Calculated properties

Compound, System, Method, Remark, Specific resistance [fΩ m²], Electron reflection coefficient R (mean) [%], Area-normalized Landauer conductance [×10¹⁵ S/m²]
the fcc Ir(111) / 3.5 S atoms per nm² / fcc Ir(111) junction, "listed from the bottom up, close-packed rows parallel, the two leads twinned", r2SCAN + Landauer transport, this method missed its lab check on sharp joins of pure metals; an idealized interface, 0.493, 48.3, 0.9798